r2SCAN predicts that an In atom (bonded to 6 O; 3.94 Å from the defect) at an O vacancy (charge +2; the missing O was bonded to 1 In, 1 Ga and 2 Zn; nearest metals In at 2.2 Å, Ga at 2.4 Å, Zn at 2.4 Å, Zn at 2.5 Å and In at 3.6 Å) in amorphous InGaZnO4 (cooled at 270 K/ps) (remark: such values missed their lab check, which had only other elements; a learned potential made the glass) has a ¹¹⁵In quadrupolar coupling constant C_Q of 258 MHz and a η_Q of 0.21. r2SCAN gives an In atom (bonded to 5 O at 2.09 to 2.21 Å) in amorphous In-Ga-Zn oxide (In:Ga:Zn = 5:1:3) (defect-free, quenched sample 1) (remark: such values missed their lab check, which had only other elements; a learned potential made the glass) a ¹¹⁵In quadrupolar coupling constant C_Q of 252 MHz and a η_Q of 0.75. HSE06 on r2SCAN geometries predicts that an In atom (bonded to 6 O; to 5 O without the defect; 3.82 Å from the defect) at an O vacancy (charge +2; the missing O was bonded to 3 In and 1 Zn; nearest metals Zn at 2.1 Å, In at 2.2 Å, In at 2.5 Å, In at 2.7 Å and Zn at 3.4 Å) in amorphous In-Zn oxide (In:Zn = 1:1) (remark: such values missed their lab check, which had only other elements; a learned potential made the glass) has a ¹¹⁵In quadrupolar coupling constant C_Q of -308 MHz. LAK on r2SCAN geometries predicts that an In atom (bonded to 5 O at 2.06 to 2.37 Å) in a-InGaO (In:Ga = 1:1) (defect-free quenched configuration #4) (remark: such values missed their lab check, which had only other elements; a learned potential made the glass) has a ¹¹⁵In quadrupolar coupling constant C_Q of 200 MHz.